Simulation summary

At the DFT (PBE) level, the (0001) hexagonal CdIn<sub>3</sub> surface (P6<sub>3</sub>/mmc) (slab thickness = 13.5 Å) shows a surface energy of 0.32 J/m2. At the PBE+D3(BJ) level, monoclinic ordered Hf<sub>0.5</sub>Zr<sub>0.5</sub>Se<sub>2</sub> (P2<sub>1</sub>/m) shows a lattice constant a of 8.834 Å, a lattice constant b of 3.734 Å, a lattice constant c of 8.845 Å, a density of 6.680 g/cm³, a mean distance to the nearest neighbour of 2.671 Å and a β of the conventional cell of 93.62 °.